| Compound | Symmetry | System | Theory | Remark | Result |
|---|---|---|---|---|---|
| w-ZnO:Cd with Cd at 8.33% of cation sites | - | (0001) film at 0% biaxial strain, one quasi-random Zn44Cd4O48 cell | r²SCAN | not checked against measurements | ε11^S (static, ⊥ c) 9.11; static dielectric constant along c at fixed strain 9.99 |
| amorphous InZnO_x (In/Zn = 1/1) | - | Zn atom (neighbours O at 1.92, 1.93, 2.03 and 2.06 Å; nearest metal In at 3.12 Å), defect-free, quenched sample 7 | r²SCAN | not checked against measurements; a learned potential made the glass | initial-state Zn 1s core-level binding energy shift relative to the Zn average in the defect-free film -0.09 eV |
| monoclinic P21/c Hf0.75Zr0.25O2 with 6.25% cation-site Al doping and 1.56% of O sites vacant for charge compensation | - | stress-free, one quasi-random Hf23Zr7Al2O63 cell | GGA-PBEsol | - | mean static dielectric constant at fixed strain 18.3; lowest principal clamped static permittivity ε^S 15.4; middle principal static relative permittivity at fixed strain 18.8; largest principal static εr at constant strain 20.7 |
| isolated O atom on the clean (10-10) surface of wurtzite-phase ZnO | - | - | transition-state theory on rev-vdW-DF2 with r²SCAN+rVV10's prefactor | the same calculation in r2SCAN+rVV10 missed its lab check on barriers; the search for paths was incomplete; assumes that the spin changes freely along the path; the prefactor is assumed, and may be tenfold off | k_hop per path along the easiest direction (T = 25 °C) 14 s⁻¹; k_hop per path along the easiest direction (T = 100 °C) 4400 s⁻¹; k_hop per path along the easiest direction (T = 250 °C) 3.3e+06 s⁻¹; k_hop per path along the easiest direction (T = 400 °C) 1.3e+08 s⁻¹ |
| gas-phase dissociative ionization e⁻ + BMe2(NiPr2) → BMe(NiPr2)⁺ + CH3 + 2 e⁻ | - | - | PBE0-D3(BJ)//ωB97X-D3(BJ) | not checked against measurements | thermochemical reaction threshold ΔE(0 K) 9.33 eV |
| B on Si's site with added H near the interface of HfO2/SiO2 on Si0.75Ge0.25(001) strained to Si | - | 7.3 Å into the Si0.75Ge0.25 from interface 1, the upper (001) face of Si0.75Ge0.25 against SiO2 | HISS | one site in one model; not checked against measurements | binding energy with respect to atomic H (positive = exothermic binding), q = -1 → -1 0.88 eV; energy gain upon attaching an isolated hydrogen atom with the electron chemical potential at the VBM of Si0.75Ge0.25 2.33 eV; H binding energy Eb (free-atom reference, positive if bound, EF at Si0.75Ge0.25 midgap) 1.75 eV; H removal energy referenced to the free atom at EF = Ev + Eg of Si0.75Ge0.25 (positive if bound) 1.16 eV |
| reaction Co(acac)3* → Co(CH3C(O)CHC(CH2)O)(acac)2* + H* on Co/Si-terminated CoSi(100) precovered with 20.5 Co per nm² | - | 1.56 nm² cell, acac: acetylacetonate | r²SCAN+rVV10//rev-vdW-DF2 | the same calculation in rev-vdW-DF2 missed its lab check on clean surfaces' barriers; the energy of spin polarization is rev-vdW-DF2's; the slab's lower magnetic state isn't used | forward barrier Ea,fwd, referenced to the adsorbed reactant 0.08 eV; Ea,app (from the gas-phase reactant) -3.94 eV |
| rearranged form of bare monoclinic HfO2(001), then modified (added HCl: 5.7 per nm²) | - | recoil ejection of HfCl2 from the surface, kick along the outward normal to the group HfCl2 as a whole with ligands that it shared with its neighbours, which has 5 Hf-O and 1 Cl-Hf bonds to the surface and whose Hf lies 2.20 Å below the highest atom, 1.06 nm² cell at 0 K, one trajectory after a recoil of 10.75 eV, the departing fragment being the kicked atoms with any ligands that hung on them, less any that have broken away | r²SCAN molecular dynamics | may be off, as the trajectory didn't conserve energy well | force pulling the departing fragment back at t = 19.3 fs 4.84 eV/Å; force pulling the departing fragment back at t = 38.8 fs 4.09 eV/Å; force pulling the departing fragment back at t = 62.8 fs 3.75 eV/Å; force pulling the departing fragment back at t = 92.03 fs 3.43 eV/Å; force pulling the departing fragment back at t = 130.54 fs 2.70 eV/Å; force pulling the departing fragment back at t = 196.28 fs 0.98 eV/Å |
| gaseous [ZnF2]2 | - | name: zinc difluoride dimer | binary-encounter-Bethe (BEB) theory on G0W0 levels//ωB97X-D3(BJ) | this method missed its lab check | maximum total electron ionization cross section σ_max 10.2 Å² |
| amorphous GaZnO_x (Ga/Zn = 2/1) | - | Ga atom (bonded to 5 O at 1.86 to 2.04 Å), defect-free, quenched sample 7 | r²SCAN with semicore states | such values missed their lab check; a learned potential made the glass | ⁷¹Ga quadrupole coupling constant (C_Q) -21.5 MHz |
| interstitial H near the interface of HfO2 on In-terminated InAs(001) | - | 6.2 Å into the InAs from interface 1, the upper cation-terminated (001) face of InAs against HfO2, bonded to 1 As at charge +1, bonded to 1 In at charge -1 | HISS | one site in one model; one charge is only metastable; the same calculation in HSE06 missed its lab check | +1/0 trap level above the InAs valence band edge 1.41 eV |
| vapor-phase ligand metathesis of PtCl2(CO)2 with GeH4 giving PtHCl(CO)2 and GeH3Cl | - | - | transition-state theory with Eckart tunneling on r²SCAN-D4//ωB97X-D3(BJ) | not checked against measurements | log10 of the high-pressure-limit rate constant (cm³ molecule⁻¹ s⁻¹) at 100 °C -27.6; log10 of the high-pressure-limit rate constant (cm³ molecule⁻¹ s⁻¹) at 200 °C -24.6; log10 of the high-pressure-limit rate constant (cm³ molecule⁻¹ s⁻¹) at 300 °C -22.6; log10 of the high-pressure-limit rate constant (cm³ molecule⁻¹ s⁻¹) at 400 °C -21.2 |
| Rh(EtCp)(CO)2 adsorbed on Rh(111) precovered with 10.2 O per nm² | - | 1.57 nm² cell | RPBE//rev-vdW-DF2 | the same calculation in rev-vdW-DF2 missed its lab check on clean surfaces; it may split as it lands | coverage-induced change in adsorption energy from the clean surface (positive if weaker) 1.50 eV |
| amorphous In-Ga oxide (In:Ga = 1:5) | - | H atom (neighbours Ga at 1.58 Å (which has 4 O), Ga at 1.93 Å (4 O); nearest O at 2.26 and 2.34 Å) at interstitial H (charge -1; as H on metal; nearest metals Ga at 1.6 Å, Ga at 1.9 Å, Ga at 2.6 Å, Ga at 2.9 Å and Ga at 3.0 Å) | LAK on r²SCAN geometries | such values missed their lab check, which had only other elements; a learned potential made the glass; usually not the lowest form at this charge | nuclear quadrupole coupling constant C_Q of ²H 0.071 MHz; quadrupolar asymmetry 0.50 |
| N diffusion along the Σ7 (0001) twist grain boundary in hcp Ru | - | - | r²SCAN | this method missed its lab check | segregation energy referenced to the solute's lowest-energy site in bulk Ru (negative values favor segregation) -1.50 eV |
| single Ta adatom on the Mg(0001) surface | - | - | GGA-PBEsol | the same calculation in r2SCAN+rVV10 missed its lab check on barriers | adatom migration barrier for hopping in the most favourable direction 0.057 eV; activation energy for adatom exchange with a surface atom 0.064 eV |
| monoclinic ZrO2 | P2_1/c | Pb at the Zr position (PbZr), charge +1, spin 1/2, about C1 symmetry, nucleus: O with 2 Zr at 2.08 to 2.13 Å, 1 O at 2.31 Å and 1 Pb at 2.49 Å, with the most spin | PBEsol on HSE06 geometries | - | isotropic part of the ¹⁷O hyperfine tensor -29.1 MHz; anisotropic ¹⁷O hyperfine coupling constant b (A∥ = a + 2b) -64.4 MHz; ¹⁷O CQ -7.75 MHz; Voronoi atomic spin population ρ 0.427 electrons |
| interstitial B near the interface of HfO2/SiO2 on Si(001) (model 2) | - | 0.0 Å into the amorphous SiO2 from interface 3, the second interface of SiO2 with HfO2, bonded to 2 O at charge +3, bonded to 2 Hf + 1 O at charge -1 | HSE06 | one site in one model; the defect moves or rebonds away from this site; its depth differs with its charge | net magnetic moment (spin only) in charge state +1 0.00 μ_B; shortest interatomic distance from the B atom to a bonded neighbour, O, charge state +1 1.363 Å; IAO charge on the boron atom (q = +1) 0.66 e |
| the reaction HCHO* → CH2* + O* on N-terminated ε-TaN(10-11) | - | - | harmonic transition-state theory on r²SCAN+rVV10//rev-vdW-DF2 | the same calculation in rev-vdW-DF2 missed its lab check on barriers | log10 k_fwd (s⁻¹) at 200 °C 4.4; log10 k_fwd (s⁻¹) at 300 °C 5.9; log10 k_fwd (s⁻¹) at 400 °C 7.0; log₁₀(k_−1/s⁻¹), reverse step, per site with θ = 1 for each reacting adsorbate, T = 300 °C -8.0; log10 of the reactive sticking coefficient at 300 °C 0.0 |
| a 6-atom Pd cluster on monolayer MoTe2 | - | unreacted with the surface | r²SCAN+rVV10 | this method missed its lab check | energy of the non-flat (heaped or upright) geometry referenced to the flat-lying geometry 0.00 eV |
| ZrC | Fm-3m | Si diffusion by exchange with a vacancy, on Zr's site, paired with a vacancy of Zr, rich limits set by the pure elements or spontaneous vacancies, ignoring other compounds | RPBE on r²SCAN geometries | the same calculation in r2SCAN missed its lab check; a lower path may be missing; diffusion in real samples may be far faster | activation energy of diffusion with equilibrium vacancies, Zr-rich 8.25 eV; activation energy of diffusion with equilibrium vacancies, C-rich 7.38 eV |
| the transition state of the gas-phase reaction Ru(C2H5)Cp(CO)2 + SiCl(OSiH3)3 → Ru(C2H5)Cl(CO)2 + Si(OSiH3)3(cyclo[CHCHCHCHCH]) | - | singlet path; second reactant: a molecular model of a chloride; surface modeled: silica | ωB97X-D3(BJ) | - | magnitude of the imaginary wavenumber 66 1/cm; Hirshfeld charge of the first reactant fragment 0.52 e |
| Al2Sc | Fd-3m | free-standing 1.16 nm thick (110) film, 9 atomic layers, both faces Al-terminated | RPBE on rescaled r²SCAN geometries | - | Fermi-level DOS per atom 0.664 states/(eV atom) |
| zircon-type HfSiO4 | - | F–B complex (FO–BSi), charge +1, spin 1/2, about Cs symmetry, nucleus: O with 1 B at 1.35 Å and 2 Hf at 2.19 to 2.31 Å, 2.41 Å from the atom with the most spin, mean of 2 alike | r²SCAN on HSE06 geometries | in a test radical the isotropic part was over 25% off the all-electron value | isotropic part of the ¹⁷O hyperfine tensor -9.42 MHz; anisotropic ¹⁷O hyperfine coupling constant b (A∥ = a + 2b) -16.2 MHz |